Computed values

| compound | space group | case | functional | remark | result |
|---|---|---|---|---|---|
| Ca2SrBa3 (110) surface | P4/mmm | 6.6 Å film | PBEsol | - | surface energy 0.38 J/m² |
| Hf3Co2Ge4 (010) surface | C2/m | 7.9 Å film | HSEsol | doubtful | work function 4.43 eV |
| NiAl8MoTi2 | P3m1 | - | r²SCAN | - | density of states within about 0.4 eV of the Fermi level 0.557 states/eV per atom |
| NiMgCaGe2 | I-4m2 | neutral oxygen interstitial, 25-atom cell | r²SCAN | - | largest shift of a host atom 0.415 Å |
| Sb6S4Se2Te3 | - | neutral sulfur on the selenium site (3-fold site) in a sheet, 30-atom cell | r²SCAN | doubtful | electron affinity 4.34 eV |
| Rh2ThB2C (100) surface | I4/mmm | 7.7 Å film | PBEsol | - | surface energy 2.41 J/m² |
| Cu3Ba2O5 (010) surface | Immm | 5.9 Å film | HSE06 | - | work function 4.12 eV |
| RbK3Ag2Sb2 | Pm | neutral K vacancy (site 3 of 3), 32-atom cell, from the pure elements | r²SCAN | - | formation energy 1.81 eV |
| TiZr2S3Se3 | R3 | - | rev-vdW-DF2 | - | volume 22.6 Å³ per atom |
| In4BiSb3O8 | R-3m | - | PBEsol | doubtful: the cell and its end members may not have kept one structure | energy of mixing from InBiO2 and InSbO2 in the R-3m structure -1.450 meV/atom |
| In2AuNi | - | thin film exposing the (11-20) face, about 8 Å thick, with Ag for the outermost In | HSE06 | - | density of states within about 0.2 eV of the Fermi level 0.304 states/eV per atom |
| Ti3SiCN | P-3m1 | Ge substituting for C, 1 in 8 | SG4 | - | density of states within about 0.4 eV of the Fermi level 0.389 states/eV per atom |